Calculated properties

1. SiGe (P21/m), +1.2% biaxial strain in the (001) plane: GFN1-xTB (tight binding) calculated lowest direct band-gap energy E_dir 0.300 eV